First-principles data

When a sheet of VS2 in P-3m1, no. 164 (1L) is calculated with PBE+D3(BJ), the formation enthalpy is -0.87 eV per atom.
We ran MACE-MPA-0 (machine-learned potential) on a sheet of ZrSeTe in P3m1, no. 156 (1L) (remark: doubtful: it includes the strain energy of another functional's geometry) and found that its formation enthalpy is -1.13 eV per atom.
Measurements on TiSe (phase not stated) find a formation enthalpy of -222 kJ/mol (298.15 K, provisional value, uncertainty 42 kJ/mol, phase homogeneity range uncertain, calorimetry). When TiSe in P63/mmc, no. 194 is calculated with SevenNet-0 (machine-learned potential), the formation enthalpy is -1.11 eV per atom.
We ran LDA on ordered HfSnS1.5Se2.5 in Pm, no. 6 (remark: doubtful: it includes the strain energy of another functional's geometry) and found that its formation enthalpy is -0.86 eV per atom.
We ran PET-OMat-S+D3(BJ) (machine-learned potential) on ordered AsSbSe0.5Te2.5 in Pm, no. 6 and found that its formation enthalpy is -0.07 eV per atom.
Measurements on Sb2Te3 (R-3m) find a formation enthalpy of -56.5 kJ/mol (rhombohedral, 298 K). We ran PET-MAD-S 1.6+D3(BJ) (machine-learned potential) on Sb2Te3 in R-3m and found that its formation enthalpy is -0.16 eV per atom.
We ran PBE on MoFeCuMg in P4mm (remark: doubtful: it includes the strain energy of another functional's geometry) and found that its formation enthalpy is 0.29 eV per atom.
We ran PET-MAD-S 1.6 (machine-learned potential) on Ti4VCN4 in Immm, no. 71 and found that its formation enthalpy is -1.68 eV per atom.
When ordered W0.25Mo0.75Se0.5Te1.5 in Pm, no. 6 is calculated with rev-vdW-DF2, the formation enthalpy is -0.30 eV per atom.
When TiNbGa2 in Pmmm, no. 47 is calculated with PW91 (remark: doubtful: it includes the strain energy of another functional's geometry), the formation enthalpy is -0.33 eV per atom.
We ran PET-OMat-S (machine-learned potential) on ordered Ni6Al0.5Ga0.5Si in I4/mmm, no. 139 and found that its formation enthalpy is -0.41 eV per atom.
We ran PBEsol on MgHf2O5 in Cmcm, no. 63 and found that its formation enthalpy is -3.43 eV per atom.
In the lab, MgSiO3 (R-3) shows a formation enthalpy of -1490 kJ/mol, or -3.0875 eV/atom (ilmenite, 298 K). We ran PBE+D3(BJ) on akimotoite (MgSiO3) in R-3, no. 148 (remark: doubtful: it includes the strain energy of another functional's geometry) and found that its formation enthalpy is -2.77 eV per atom.
When RbC8 (Fddd) is measured, the formation enthalpy is -47.8 kJ/mol. We ran LDA on RbC8 in P6/mmm, no. 191 and found that its formation enthalpy is -0.06 eV per atom.
We ran MACE-MPA-0+D3(BJ) (machine-learned potential) on K2BiNbO6 in Fm-3m and found that its formation enthalpy is -2.00 eV per atom.
When SrCaZnWO6 in Pc is calculated with RPBE (remark: doubtful: it includes the strain energy of another functional's geometry), the formation enthalpy is -2.21 eV per atom.
We ran PBE on Au3Y3Se5S in R3, no. 146 and found that its formation enthalpy is -1.04 eV per atom.
In the lab, CoAl (Pm-3m) shows a formation enthalpy of -26.4 kcal/mol (298 K). We ran PBEsol on B2 CoAl in Pm-3m, no. 221 and found that its formation enthalpy is -0.63 eV per atom.
We ran MACE-MPA-0 (machine-learned potential) on LuScGeSiO7 in P1, no. 1 and found that its formation enthalpy is -3.08 eV per atom.
We ran PET-OMat-S+D3(BJ) (machine-learned potential) on Bi4AsTeSe3Br in Cm, no. 8 and found that its formation enthalpy is -0.28 eV per atom.
When Rh3Co2Al5 in C2/m, no. 12 is calculated with PBE, the formation enthalpy is -0.87 eV per atom.
When MgCdZn2O4 in Amm2 is calculated with vdW-DF2 (remark: doubtful: it includes the strain energy of another functional's geometry), the formation enthalpy is -1.94 eV per atom.
We ran RPBE on Sc2TiSiO7 in Cm, no. 8 (remark: doubtful: it includes the strain energy of another functional's geometry) and found that its formation enthalpy is -3.01 eV per atom.
We ran PET-OMAD-S (machine-learned potential) on In2TeS2 in Imm2, no. 44 and found that its formation enthalpy is -0.43 eV per atom.
When ordered Ge0.4Si0.6 in C2/m, no. 12 is calculated with LDA (remark: doubtful: it includes the strain energy of another functional's geometry), the formation enthalpy is 0.01 eV per atom.
In experiments on Nb2O5 (phase not stated), the formation enthalpy is -1903.3 kJ/mol. When R-Nb2O5 in C2/m, no. 12 is calculated with PBEsol, the formation enthalpy is -2.74 eV per atom.
We ran PBE on ordered Hf0.5Zr0.5SiSe0.25S0.75 in I4mm, no. 107 and found that its formation enthalpy is -1.13 eV per atom.
When ordered In2.5Al0.5N2P in Cm, no. 8 is calculated with SCAN (remark: doubtful: it includes the strain energy of another functional's geometry), the formation enthalpy is -0.22 eV per atom.
When ordered HfSnTe1.5S0.5Se2 in P1, no. 1 is calculated with PET-OMat-S (machine-learned potential), the formation enthalpy is -0.53 eV per atom.
When RuPdGeSi in P21, no. 4 is calculated with PBEsol, the formation enthalpy is -0.50 eV per atom.
We ran PBE on MgCd5O6 in Cm, no. 8 and found that its formation enthalpy is -1.26 eV per atom.
Measurements on InP (F-43m) find a formation enthalpy of -88.7 kJ/mol (298 K). We ran PET-OMat-S (machine-learned potential) on NaCl-type InP and found that its formation enthalpy is 0.02 eV per atom.